Simulation summary

According to r2SCAN meta-GGA, hexagonal Al3In2AuSc3 (P-62m) has a density ρ of 5.976 g/cm3, an average nearest-neighbor distance of 2.751 Å, a lattice parameter along the a axis of 6.999 Å, a cell parameter along the c axis of 4.207 Å and a ⟨d⟩ from the Au site to its 9 NNs of 2.735 Å.
At the DFT (PBEsol) level, RuRh5 (Cmmm) shows a formation enthalpy of 0.0 eV atom⁻¹.
At the WC level, tetragonal AgAu2Nb (P4/mmm) shows a volume per atom of 17 Å³/atom.
At the DFT (PBEsol) level, ZnAlBiS (R3m) shows a stiffness matrix element C33 of 101.6 GPa, a stiffness matrix element C44 of 21.39 GPa, a Poisson's ratio (Voigt–Reuss–Hill average) of 0.316, an aggregate compressional wave velocity VP of 3.779 km s⁻¹, a S-wave velocity of the polycrystalline material of 1.959 km s⁻¹ and a Debye temperature from elastic constants of 221.8 K.